Simulation summary

CrB-type SiY(010) | DFT-r2SCAN | adsorption energy of intact NH3 (r²SCAN) -0.89 eV
CNb3Si(130) in Cmcm | DFT-r2SCAN | adsorption energy of intact NH3 (r²SCAN) -1.07 eV
Co4Be3Ge in P4/mmm, (112) surface | DFT-r2SCAN | adsorption energy of intact NH3 (r²SCAN) -1.00 eV
La2ZnSnBi3 in P-4m2, (112) surface | DFT-r2SCAN | adsorption energy of intact NH3 (r²SCAN) -1.04 eV
AlBa2Si(001) in Amm2 | DFT-r2SCAN | adsorption energy of intact NH3 (r²SCAN) -0.54 eV
Ca2Li3(111) in Fdd2 | DFT-r2SCAN | adsorption energy of intact NH3 (r²SCAN) -0.81 eV
Ca2Ga4La(001) in Immm | DFT-r2SCAN | adsorption energy of intact NH3 (r²SCAN) -0.74 eV
ordered In0.5Al0.5Bi(102) in I-42d | DFT-r2SCAN | adsorption energy of intact NH3 (r²SCAN) -1.28 eV
Al5Mn2(0001) in P63/mmc | DFT-r2SCAN | adsorption energy of intact NH3 (r²SCAN) -1.08 eV
ordered HfAs0.5P0.5(0001) in P63/mmc | DFT-r2SCAN | adsorption energy of intact NH3 (r²SCAN) -1.38 eV
InSSc3(201) in Pnma | DFT-r2SCAN | adsorption energy of intact NH3 (r²SCAN) -1.31 eV
CaSn(010) in Cmcm | DFT-r2SCAN | adsorption energy of intact NH3 (r²SCAN) -0.78 eV
δ′-NTi2(100) | DFT-r2SCAN | adsorption energy of intact NH3 (r²SCAN) -0.95 eV
NbSi(010) in Cmcm | DFT-r2SCAN | adsorption energy of intact NH3 (r²SCAN) -0.96 eV
AlB2-type Si2Y(10-11) | DFT-r2SCAN | adsorption energy of intact NH3 (r²SCAN) -0.94 eV
Cu2Ga3Sr(100) in Cmcm | DFT-r2SCAN | adsorption energy of intact NH3 (r²SCAN) -0.72 eV